amorphous SiO2 surface with an OH density of 4.1 nm⁻² and chemisorbed O-Co(C5H5)* formed when cobaltocene reacts at O-H* and releases CpH, H2 adsorbed, 1.45 nm² cell, gas at 10 Pa
functional: transition-state theory on optB88-vdW//r²SCAN+rVV10
remark: not checked against measurements; one patch of a glass that a learned potential made; the precursor's own reaction is doubtful; the slab has a lower form
log10 θ_mol,eq (fractional, non-reactive) at 250 °C: -3.7

amorphous HfO2 surface bearing 6.7 OH groups per nm², reaction O-H* + HfCp(OMe)3 → O-Hf(C5H5)(OMe)2* + MeOH (HfCp(OMe)3 = (cyclopentadienyl)trimethoxohafnium) at a full inhibitor layer of butanethiol (bound by BuSH + OH* → C4H9S* + H2O; 3.3 per nm²), 1.19 nm² cell, gas at 10 Pa
functional: transition-state theory on optB88-vdW//r²SCAN+rVV10
remark: not checked against measurements; a surface atom is drawn up, over an unknown barrier; an unconfirmed saddle; one patch of a glass that a learned potential made; with estimated vibrations
log10 of the net rate per site in s⁻¹ at 150 °C, ignoring competing reactions: -8.8
log10 of the net rate per site in s⁻¹ at 250 °C, ignoring competing reactions: -8.0
log10 of the net rate per site in s⁻¹ at 350 °C, ignoring competing reactions: -7.7

bare (100) face of TiN, reaction MoCl5 → MoCl4* + Cl* at a full inhibitor layer of 1,3-diisopropylimidazol-2-ylidene (bound by IiPr → C9H15N2* + ½ H2; 1.7 per nm²), 1.78 nm² cell, gas at 10 Pa
functional: transition-state theory on r²SCAN+rVV10
remark: not checked against measurements; its electronic state is in doubt; no saddle was found; the products lie above the transition state; with estimated vibrations
log10 of the site-normalised forward rate (s⁻¹) at 400 °C, reverse step neglected: 4.1

bare tungsten(110), reaction [C4H9S]* + Hf(NEtMe)4 → NEtMe* + [C4H9S]Hf(NEtMe)3 (Hf(NEtMe)4 = tetrakis(ethylmethylamido)hafnium) at a full inhibitor layer of butanethiol (bound by BuSH → C4H9S* + ½ H2; 6.1 per nm²), less one molecule per cell,, 1.48 nm² cell, gas at 10 Pa
functional: transition-state theory on optB88-vdW//r²SCAN+rVV10
remark: not checked against measurements; from a constrained structure, not a true saddle; the reference layer relaxed to a lower form; with estimated vibrations
decadic logarithm of the rate coefficient in s⁻¹ for reaction out of the adsorbed state at 250 °C: -66.9

bare ruthenium(0001), reaction [C2H3O2]* + Ru(cymene)(chd) → [C2H3O2]Ru(cymene)* + chd (Ru(cymene)(chd) = (1,3-cyclohexadiene)(p-cymene)ruthenium) at a full inhibitor layer of acetic acid (bound by AcOH → C2H3O2* + ½ H2; 7.6 per nm²), less one molecule per cell,, 1.57 nm² cell, gas at 10 Pa
functional: transition-state theory on optB88-vdW//r²SCAN+rVV10
remark: not checked against measurements; a spectator ligand has slipped on or left its metal; an unconfirmed saddle; with estimated vibrations
log10 of the net rate per site in s⁻¹ at 150 °C, ignoring competing reactions: -25.7
log10 of the net rate per site in s⁻¹ at 250 °C, ignoring competing reactions: -20.5
log10 of the net rate per site in s⁻¹ at 350 °C, ignoring competing reactions: -17.3

bare Cu(111), reaction AlEt3 → C6H14Al* + H* (by C-H scission; AlEt3 = triethylaluminium) at a full inhibitor layer of aniline (bound by aniline → C6H6N* + ½ H2; 5.4 per nm²), 1.48 nm² cell
functional: rev-vdW-DF2//r²SCAN+rVV10
remark: not checked against measurements; from a constrained structure, not a true saddle
transition-state energy relative to the separated reactants: 3.81 eV
reaction barrier from the adsorbed state: 4.31 eV
ΔETS = ETS(with inhibitor) − ETS(without inhibitor), best site on each surface: 3.89 eV